First-principles data

Compound; Symmetry; System; Functional; Remark; Result
Sn₄AuAs₃; #160; -; r2SCAN+rVV10; -; "exfoliation energy 12.8 meV/Å²; E_exf per atom 23 meV/atom; exfoliation energy from a more stable stacking 32.0 meV/Å²; single-layer electronic density of states at the Fermi energy 0.23 per eV per atom; vacuum level shift ΔE_vac across the layer 0.18 eV"
K2PaF7; C2/c; (001) surface, ending in half a plane of F over half a plane of F and F, from the bulk band edges; HSE06; -; electron affinity χ 4.30 eV
Dy₂O₂CN₂ (01-11); #164; O-terminated, with N beneath, from the bulk band edges; r²SCAN; 4f levels left out; electron affinity χ 1.54 eV
Au₄LaCa₂Sr (10-11); #166; terminated by a half-occupied layer of Sr, with Au beneath; r²SCAN; -; Δz of surface Sr (positive away from the slab center) 0.10 angstrom
IrInBa₄O₈ (010); #65; O-terminated, with Ba₂O beneath, from the bulk band edges; HSE06; -; electron affinity χ 1.90 eV
Mg₂SrAs₂; #164; Dy-for-Sr substitution; r2SCAN+rVV10 with HSE06 band edges; "further charges may be stable; 4f levels left out"; "(1+/0) thermodynamic transition level above the valence band edge 1.81 eV; (1+/0) thermodynamic transition level below the conduction band edge 0.14 eV"
Rb₃ErP₂O₈ (0001); #164; terminated by a half-occupied layer of Rb, with O beneath, from the bulk band edges; HSE06; 4f levels left out; ionization potential 5.95 eV
alpha-lanthanum(III) sulfide; -; Sm-for-La substitution, site 4c at 0.26 0.25 0.96, in the growth that favours it most; r2SCAN+rVV10 with HSE06 band edges; -; "E_f(q = +2, EF = E_VBM) 0.32 eV; E_f(q = +1, EF = E_VBM) -0.07 eV; E_f(q = 0, EF = E_VBM) 0.07 eV"
NbTaC₂ (0001); #166; terminated by a half-occupied layer of Nb, with C beneath; r²SCAN; -; direction-averaged surface stress (tensile positive) 0.4 N/m
WSr₂O₅ (100); #62; terminated by 2 O, with Sr (out of SrW), O, W (out of SrW) and O beneath; r²SCAN; -; E_surf 0.72 J m⁻²
Sn₂InBi₃Se₈; #12; Pm-for-Sn substitution; r2SCAN+rVV10 with HSE06 band edges; 4f levels left out; "(1+/0) thermodynamic transition level above the valence band edge 0.65 eV; (1+/0) thermodynamic transition level below the conduction band edge 0.00 eV"
CaB3O3(OH)5·H2O; P-1; (001) surface, ending in H over H and O3H2, from the bulk band edges; r2SCAN+rVV10; -; electron affinity χ 0.71 eV
rhombohedral lithium tantalate; -; Na hopping between interstitial positions, singly positive; r²SCAN; -; Em (3D) 2.26 eV
ZnBa₃ON₂; #123; Ba-on-Zn antisite defect; r2SCAN with HSE06 band edges; -; "number of unpaired electrons (q = +1) 1; number of unpaired electrons (q = 0) 0.00"
BaGeOF₄; #57; N-for-O substitution, in the growth that favours it most; r2SCAN with HSE06 band edges; -; "E_f(q = +1, EF = E_VBM) 2.34 eV; E_f(q = 0, EF = E_VBM) 3.03 eV; E_f(q = -1, EF = E_VBM) 6.14 eV"
cation-ordered rock-salt lithium orthoniobate; -; neutral vacant Nb site, Nb-rich; r²SCAN; -; "defect formation energy without geometry optimisation 18.18 eV; net magnetic moment change Δμ 1 Bohr magnetons"
Al₈Cr₄La (110); #139; terminated by a half-occupied layer of LaCr₂, with 2 Al beneath; r²SCAN; -; WF 3.33 eV
Zr2Fe3Ge; P63/mmc; (0001) surface, ending in half a plane of Ge over Zr; r²SCAN; -; local magnetic moment of the topmost Zr atoms 0.62 Bohr magnetons
RbH₂I₃O₉ (001); #1; terminated by I (out of HI), with O (out of IO₂) and O beneath, from the bulk band edges; HSE06; -; ionization potential 6.40 eV
Zn₂HgS₃ (010); #43; HgZnS₂-terminated, with S beneath; r²SCAN; -; "Δz of surface Hg (positive away from the slab center) -0.36 angstrom; Δz of surface Zn (positive away from the slab center) -0.54 angstrom"
Na₂K₄Si₆O₁₅ (100); #15; terminated by a half-occupied layer of K, with O beneath, from the bulk band edges; HSE06; -; ionization potential 6.07 eV
SnPtS (120); #29; Pt-terminated, with Sn₂S₂ beneath, from the bulk band edges; r²SCAN; -; ionization potential 5.40 eV
V₄SiC₂ (130); #63; Si-terminated, with V beneath; r²SCAN; -; E_surf 2.00 J m⁻²
MnSeO4·5H2O; P-1; (01-1) surface, ending in H (out of OH2) over H, O, OH (out of O2H), H, O (out of O2H), O, SeH2, OH (out of OH2) and H; r2SCAN+U+rVV10; -; "offset of occupied surface levels above the VB edge 0.16 eV; direction-averaged surface stress (tensile positive) 0.1 N/m"
Al₂La₄O₉; #14; vacant Al site, site 4e at 0.15 0.19 0.62; r2SCAN with HSE06 band edges; -; "zero-phonon transition energy for electron capture by the q = -1 defect 3.17 eV; reorganization energy for electron capture by the q = -1 defect 3.55 eV"
GaNa₃S₃ (001); #14; S-terminated, with Na beneath; r²SCAN; -; "offset of occupied surface levels above the VB edge 0.15 eV; direction-averaged surface stress (tensile positive) 0.1 N/m"
SrBaTi₆O₁₃; #12; chemically disordered alloy; r2SCAN+U; -; "mixing energy 1.0 meV/atom; enthalpic interaction parameter 0.043 eV per shared site; total spin moment per atom 0.00 μB/atom; mass density 4.51 g/cm^3; excess volume relative to Vegard's law 0.0 %"
gadolinium metaborate (11-1); #15; terminated by B (out of BO), with a half-occupied layer of O, B, O (out of BO) and O beneath, from the bulk band edges; r²SCAN; -; electron affinity χ 2.76 eV
BiSnPd₂Ba (100); #11; Pd-terminated, with BaBi beneath; r2SCAN+rVV10; -; Δz of surface Pd (positive away from the slab center) -0.67 angstrom
InCdPSe; #160; vacant Cd site; r2SCAN+rVV10 with HSE06 band edges; further charges may be stable; "zero-phonon transition energy for electron capture by the q = -1 defect 0.43 eV; reorganization energy for electron capture by the q = -1 defect 0.51 eV; mean phonon energy of the q → q − 1 electron-capture transition with q = -1 15 meV; lower limit of the Huang-Rhys parameter for electron capture at q = -1 33.3; configuration-coordinate crossing-point barrier for electron capture by the -1 charge state 0.00 eV"
AlTi3N2; P63/mmc; (10-10) surface, ending in 0.5 Al (out of AlTi) over Ti (out of TiN), N (out of TiN), Al0.5Ti (out of AlTi) and TiN; r²SCAN; -; WF 3.65 eV
SnBeAg₂S₄; #82; vacant Be site; r2SCAN with HSE06 band edges; further charges may be stable; "number of unpaired electrons (q = 0) 0.00; number of unpaired electrons (q = -1) 1; number of unpaired electrons (q = -2) 0.00"